With DFT-r2SCAN, we obtain for Ag2 Mg2 Sc1 (Cmmm) a shortest Mg–Ag bond length of 2.86 Å and a shortest Sc–Ag bond length of 2.92 Å.

Calculations on Ba2 S4 Sn1 (Pna21) with r²SCAN+rVV10 yield a density-of-states mass of conduction electrons of 2.9 m_e, a N_C (300 K) of 1.2e+20 per cm³, an energy offset of the second conduction band from the first of 0.00 eV, a hole effective mass of 2.5 m_e, a density of states effective mass of holes of 2.1 m_e and an effective valence band density of states (300 K) of 7.8e+19 per cm³.

Calculations on niobium oxide tribromide (P-421m) with DFT-HSE06 yield a computed band gap E_g of 2.97 eV.

Calculations on Pd1 Pt4 Rh3 (I4/mmm) with DFT-r2SCAN (remark: metallic, and in good metals electrons carry most of the heat) yield a K/G of 2.38, a speed of sound (longitudinal) of 4.60 km/s, a speed of sound (transverse waves) of 2.39 km/s, a Debye velocity of 2.67 km/s, a T_D of 325 K and a glass limit of κ_lat of 0.87 W/m-K.

With DFT-r2SCAN, we obtain for Ca2 Cu2 Pt1 (Immm) an E_form of -0.47 eV atom⁻¹.

Calculations on Al1 Ge4 Pd3 Sr2 (P-4m2) with DFT-r2SCAN yield an avg. Bader vol. (Sr) of 18.1 Å3, an avg. Bader vol. (Pd) of 21.9 Å3, an avg. Bader vol. (Al) of 10.4 Å3 and an avg. Bader vol. (Ge) of 21.7 Å3.

With DFT-r2SCAN, we obtain for the 193Ir Mössbauer resonance in Bi4 Ir2 O11 (P-1) a mean isomer shift δ with respect to metallic iridium of -0.23 mm/s.

Calculations on Cr2 O8 Sb1 Zr1 (Cmmm) with r²SCAN+U yield an elastic tensor component C44 of 127 GPa, an elastic tensor component C55 of 80.9 GPa and an elastic tensor component C66 of 44.3 GPa.

With DFT-r2SCAN, we obtain for Fe1 Rh4 Si2 (R-3m) a bulk elastic modulus of 227 GPa.

Calculations on C2H9N4O4PS (P-1) with r²SCAN+rVV10 shifted to the HSE06 gap yield a n_∞ of 1.67, an electronic part of the relative permittivity (ε_el) of 2.79, an optical constant n at 589 nm of 1.70, a double refraction at long wavelengths of 0.254, a birefringence at a wavelength of 589 nm of 0.285 and an Abbe number V_d of 30.

With DFT-r2SCAN, we obtain for Er1 Li2 S4 Tm1 (P2/m) (remark: 4f levels left out) a formation energy relative to the convex hull of 0.0 meV per atom and a ρ of 5.02 g/cc.

Calculations on Ag1 Am1 Cl6 Cs2 (Fm-3m) with r²SCAN+rVV10 yield an atomic volume of 31.0 Å³/atom.

With DFT-r2SCAN, we obtain for Cu2 Ni1 Y1 (R3m) an interband imaginary permittivity ε″ at 3 eV of 9.3 and an interband imaginary permittivity ε″ at 5 eV of 5.4.

Calculations on C4H6N10 (P21/c) with r²SCAN with spin–orbit coupling yield a valence-band spin-splitting energy of 0.00 meV, a spin-splitting coefficient α_VB of 0.00 eV Å, a CB spin splitting of 0.00 meV and a linear spin-splitting coefficient of the conduction band of 0.00 eV Å.

With DFT-r2SCAN, we obtain for Ga3 U1 (Pm-3m) a volume-normalised absorption cross-section of a small spherical particle in water over 400–700 nm of 11 μm²/μm³ and a volume-normalised absorption cross-section of a small spherical particle in water over 700–1350 nm of 4.5 μm²/μm³.

With DFT-HSE06, we obtain for Ba3 S7 Ti2 (I4/mmm) a computed band gap E_g of 0.59 eV.